According to r²SCAN, orthorhombic GaO4Ta in Cmmm has a maximum first-shell bond length around tantalum of 1.994 Å.

At the PBEsol level, orthorhombic Be2Cd2SeTe3 in Fmm2 shows a low-frequency dielectric constant of 10.8.

At the PET-OMat-S+D3(BJ) (machine-learned potential) level, monoclinic AlIn2N4Sc in C2/m shows a bulk modulus B0 of 196 GPa.

At the r²SCAN level, BaLaAuTe3 in P21/m (remark: doubtful: this method may have relaxed the cell to another structure than the given one) shows a hole effective mass (harmonic mean over directions) of 0.453 m_e.

According to rev-vdW-DF2, orthorhombic GeSi5Sn2 in Pmm2 has a mean atomic volume of 24.1 Å3/atom.

At the r²SCAN level, tetragonal Ta4VW in P4/mmm shows a resistivity ρ at 300 K of 19.7 μΩ cm.

At the HSE06+BSE level, rhombohedral ClH6IO2 in R3m (under biaxial strain of -1% in the (0001) plane) shows an Eb^exc of the direct-exciton ground state of 0.751 eV, an energy of the first bright exciton of 4.877 eV and a BSE refractive index at 589 nm of 1.799.

At the MACE-MPA-0 (machine-learned potential) level, Sc3SiO in Pm-3m shows a largest normal-mode wavenumber at the simulation cell's Brillouin-zone center of 439.5 cm-1.

At the vdW-DF3-opt2 level, tetragonal As2Ir2Sr in I4/mmm shows a lowest q = 0 optical phonon frequency ν_opt (minus sign if imaginary) of 89.50 cm-1.

According to MS-PBEl, rhombohedral AsF6K2Tl in R3 has an E_form of -2.22 eV/atom.

At the PET-OMAD-S (machine-learned potential) level, orthorhombic CaIn2Zn2 in Fmmm shows a mean atomic volume of 21.8 Å3/atom.

At the MACE-MPA-0 (machine-learned potential) level, hexagonal AgAlZr in P-6m2 (+0.75% strain applied along the [0001] axis) (remark: without LO-TO splitting) shows a highest phonon wavenumber at q = 0 (without LO–TO splitting) of 290 cm-1.